Computed values

Within PBEsol, the As_C defect in Ti3C2F in #115 (substitution level 1/8) is found to have a c lattice constant of 7.981 Å, a ⟨d⟩ from the doped site to its 6 NNs of 2.450 Å and a lattice volume change on a per-atom basis of 4.247 %.
The Ba_K defect in KO4Br in #88 (substitution level 1/4) was studied in PBEsol, where its c lattice constant equals 13.05 Å, its ⟨d⟩ from the doped site to its 8 NNs equals 2.776 Å and its lattice volume change on a per-atom basis equals 0.028 %.
Within PBE, F substituting for O (next to 1 W) in WMoO6 in P4mm (1 in 24) (remark: doubtful) is found to have a c lattice constant of 4.098 Å and an average nearest-neighbor distance at the doped site of 1.936 Å.
The Sb_Se defect (site 2 of 4) in WMoSe4 in #164 (substitution level 1/24) was studied in PBE+D3(BJ) (remark: doubtful), where its c lattice constant equals 25.53 Å.
tetragonal barium tin tetrafluoride was studied in PBE+D3(BJ) (remark: doubtful), where its c lattice constant equals 10.89 Å. Measurements on it find c = 11.336 Å (tetragonal, powder, prepared by dry reaction at high temperature, X-ray diffraction).
Within PBE, Ti substituting for Y in NaYF4 in R-3m (1 in 4) (remark: doubtful) is found to have a c lattice constant of 18.95 Å and a lattice volume change on a per-atom basis of -4.038 %.
Within PBEsol, tetragonal lead(II) titanate (remark: doubtful) is found to have a c lattice constant of 4.190 Å. Experimentally, it has a = 3.902, c = 4.147 Å (tetragonal).